DFT results

GGA-PBEsol gives the (010) facet of PdMnTe4 (space group C2/m, no. 12) (4.0-Å-thick slab) a γ_surf of 0.56 J/m². SOGGA predicts that the (10-10) facet of InAg2Ca (space group P6_3/mmc, no. 194) (4.1-Å-thick slab) (remark: doubtful: it includes the strain energy of another functional's geometry) has a γ_surf of 1.07 J/m². DFT-LDA predicts that the (11-20) surface of GaBAs2 (space group P3m1) (14.6 Å film) (remark: doubtful: it includes the strain energy of another functional's geometry) has a γ_surf of 0.47 J/m². PET-OMat-S (machine-learned potential) gives the (100) surface of CdHg2Zn2Se5 (space group I-4m2) (6.3 Å film) a γ_surf of 0.24 J/m².